bare monoclinic HfO2(-111), N atom (in C2H6N; bonded to 2 C, and to Hf of the surface; N-C 1.47 Å, N-surface Hf 2.14 Å) of the adsorbed product of the step Hf(NMe2)3* → Hf(NMe2)2* + NMe2* (earlier: Hf(NMe2)4 dissociates at its bond to NMe2), coverage 0.76 per nm² by PBEsol ΔSCF on r2SCAN+rVV10 geometries (remark: its lab check passed, but had no case like this; the product may have lower forms) => N 1s BE (vs. E_vac of the adsorbate-free surface, one-point calibration to experiment) 403.16 eV
α-cristobalite SiO2(101) with 4.9 single silanols per nm², band of the O-H stretch of OH bonded to Ru (one mode per cell) at the reacting site after the step O-Ru(C5H5)* + H2O + H2O → O-Ru(OH)* + CpH + H2O (earlier: RuCp2 binds at O-H and loses Cp as CpH), 1.6 nm² cell by rev-vdW-DF2 (remark: such values missed their lab check in r2SCAN+rVV10; the product may have lower forms) => ν̃_harm 3676 cm-1